DFT results

reaction Rh(MeCp)* + O* → Rh* + cyclo[C(CH3)(O)CHCHCHCH]* on Rh(211) by harmonic transition-state theory on optB88-vdW//rev-vdW-DF2 (remark: the same calculation in rev-vdW-DF2 missed its lab check on barriers; the saddle is only one stage's, and another may be higher; a much lower path may exist; DFT didn't follow the whole path) => log₁₀(k1/s⁻¹), forward step, per site with θ = 1 for each adsorbed reactant, T = 200 °C -9.5, log₁₀(k1/s⁻¹), forward step, per site with θ = 1 for each adsorbed reactant, T = 300 °C -5.6, log₁₀(k1/s⁻¹), forward step, per site with θ = 1 for each adsorbed reactant, T = 400 °C -2.8, log₁₀(k_−1/s⁻¹), reverse step, per site with θ = 1 for each reacting adsorbate, T = 300 °C 4.5
first transition state in the aqueous cleavage of the Al-O bond of AlF2(H2O)-OAl(OH)2(H2O) (a cluster model of Al2O3) by H2O2 (keeping its O-O bond), 3 further explicit waters, etchant at 1 mol/L, a path on which the metal first binds the new group; at this point: Al-O forms by B3LYP-D4/C-PCM => aluminum–oxygen separation along the bond to the leaving group 1.853 Å, magnitude of the unstable-mode frequency 53 cm⁻¹, interatomic distance r(Al-O) for the developing bond 2.699 Å, angle of the bond being formed to the leaving-group bond 84 deg
gaseous RuCp(SiH3)(CO)2⁻, doublet, anion of: dicarbonyl(cyclopentadienyl)(silyl)ruthenium by ωB97X-D3(BJ) => Hirshfeld charge of the ruthenium atom 0.23 e, total Hirshfeld charge of the cyclopentadienyl group -0.42 e, net Hirshfeld charge of the SiH3 fragment -0.27 e, algebraically smallest Hirshfeld charge of an individual carbon monoxide ligand -0.29 e, maximum Hirshfeld partial charge among the CO ligands -0.24 e, Hirshfeld ρs(Ru) 0.40
Cu(111) + 18.2 S/nm² (adsorbed on the bare surface), removal of one surface atom as Cu(g), surface unit cell of 0.66 nm² by RPBE//r²SCAN+rVV10 (remark: not checked against measurements; a rebuilt layer, which a real surface needn't reach; an upper bound) => lowest removal energy found among the sites, with any ligands supplied by the surface 3.50 eV
amorphous Ta2O5 with 4.7 OH per nm², reaction [C6H6N]* + MoCl5 → Cl* + [C6H6N]MoCl4* at a full inhibitor layer of aniline (bound by aniline + OH* → C6H6N* + H2O; 3.9 per nm²), 1.27 nm² cell by optB88-vdW//r²SCAN+rVV10 (remark: not checked against measurements; from a constrained structure, not a true saddle; one patch of a glass that a learned potential made; the slab has a lower form; the top may be a constrained point on the way into the layer) => apparent barrier (transition state vs. separated reactants) -0.33 eV
Ca/V co-doped rocksalt AlN with 8.33% Ca and 4.17% V on the cation sites, zero external stress, random alloy modelled by one Al₄₂Ca₄V₂N₄₈ SQS by r²SCAN+rVV10 => mean Bader charge on Al atoms 2.53 e, mean Bader charge on V atoms 2.05 e, mean Bader charge on Ca atoms 1.37 e, mean Bader charge on N atoms -2.41 e
CoSi₂(001)/Pca2_1-Hf₀.₅Zr₀.₅O₂(001)/CoSi₂(001) junction in short circuit with Co termination of both electrodes, single-domain ordered alloy with 8 cation layers, abrupt contacts to fluorite-type CoSi₂ strained to the film's lattice, zero of polarization at cubic fluorite by HSE06 band edges on the r²SCAN+rVV10 line-up (remark: this method missed its lab check; the electrode is strained by up to 5.1%) => EC − EF at the interface that the polarisation points away from 2.01 eV, electron Schottky barrier height with polarization pointing toward the interface 3.19 eV, hole barrier height for polarization directed away from the interface 3.78 eV, EF − EV at the interface that the polarisation points towards 2.60 eV
Sb single atom on defective free-standing 1H-WSe₂ monolayer with a seven-atom vacancy (1 W + its 6 Se neighbours), adatom at its adsorption site, supercell with 74 sheet atoms by HSE06+rVV10 on r²SCAN+rVV10 geometries => HOMO energy referenced to vacuum at the atom-bearing face -5.58 eV, ε_LUMO relative to E_vac on the atom's side -5.00 eV
amorphous MgSiO3, reaction Si-O + HF → Si-F + H-O of one molecule with one Si-O bond, at one 1.62 Å bond picked as typical, with the attacked Si bonded to 4 O, and the leaving O to 1 Si and 2 Mg at angles of 98° and 130° to the bond by r²SCAN+rVV10 (remark: this method missed its lab check on reaction energies; a learned potential made the glass; other bonds change too; the search is unsure in glasses with a metal) => overall reaction energy from the free gas molecule and guest-free glass to the product (negative if downhill) -0.22 eV
Ga-substitutional Mg in freestanding ML GaSe by HSE06 (remark: not checked against measurements) => formation energy when neutral (from hcp Mg and solid Ga) 0.27 eV
pseudomorphic Mo film on V(100) by r²SCAN+rVV10 (remark: this method missed its lab check on wetting; the slab's magnetism may be an artefact) => per-atom energy of deposited monolayer 1 relative to the unstrained bulk metal (negative if the film wets the substrate) 0.27 eV, film growth energy per atom for monolayer 2, referenced to the relaxed bulk metal 0.20 eV, film growth energy per atom for monolayer 3, referenced to the relaxed bulk metal 0.25 eV, excess surface energy of the monolayer-covered substrate over the bare substrate, bulk-metal reference 0.49 J/m^2, mean adatom binding energy in the first ML, gas-phase atom reference (positive = bound) 5.72 eV, ΔE_bury per atom (first ML beneath one substrate layer) -0.34 eV
wurtzite Al0.75Sc0.25N with Zn on 8.33% of the cation sites and O on 8.33% of the anion sites, stress-free, one quasi-random Al32Sc12Zn4N44O4 cell, uniform polarization reversal through the layered hexagonal structure by HSE06 on r²SCAN+rVV10 geometries (remark: not checked against measurements) => transition-state energy for polarization switching, relative to the initial polar state 134.4 meV per formula unit
polar orthorhombic (space group No. 29) ZrO₂ co-substituted with Al (3.12% of cation sites) and Sc (3.12% of cation sites) plus compensating O-site vacancies (1.56% of O sites), cell and ions relaxed to zero stress, single Zr₃₀AlScO₆₃ SQS cell, single-domain state, 1 along the long axis, 3 along P measured from the fluorite phase by r²SCAN+rVV10 (remark: not checked against measurements) => stiffness coefficient C44 67 GPa, stiffness coefficient C55 66 GPa, stiffness coefficient C66 105 GPa
fcc rhodium (111) junction with a 2-atomic-plane hcp ruthenium (0001) liner, bottom to top, strain up to 0.4%, close-packed rows parallel, leads aligned by r²SCAN (remark: this method missed its lab check; an idealized interface; it has moments that may be an artifact) => interfacial adhesion energy between the Ru and the upper Rh 5.13 J/m^2
SiO₂ (amorphous, Si:OH = 6:1, model formula Si₃₆O₇₅H₆), reaction Si-O + H2 → Si-H + H-O of one molecule with one Si-O bond, local geometry of one site selected for a low transition state: Si–O 1.63 Å, Si–O–Si 138°, 4 O nearest neighbours at the attacked Si, 2 Si at the leaving O by transition-state theory on r²SCAN+rVV10 (remark: not checked against measurements; the glass is a bond-switching model; no tunnelling or back reaction) => common logarithm of the preexponential factor A in s⁻¹ (T = 25 °C, zero-point contribution included) 10.1, log10 of the rate constant in s⁻¹ from the pre-reaction complex at 400 °C -6.0, decadic logarithm of the rate in s⁻¹, normalised per bond, with the dissolved molecules in equilibrium with 1 bar of gas at 400 °C -8.8, common logarithm of the preexponential factor A in s⁻¹ (T = 400 °C, zero-point contribution included) 10.1, log10 of the rate constant in s⁻¹ from the pre-reaction complex at 900 °C 0.7, decadic logarithm of the rate in s⁻¹, normalised per bond, with the dissolved molecules in equilibrium with 1 bar of gas at 900 °C -2.1
B-Nb2O5 (space group C2/c), interstitial P by DD-RSH-CAM (remark: a lower state may be missing; this method missed its lab check) => (2+/4+) transition level above the valence band 4.38 eV, (2+/4+) transition level below the conduction band 0.59 eV, (1+/2+) double donor level above the valence band 4.39 eV, (1+/2+) double donor level below the conduction band 0.58 eV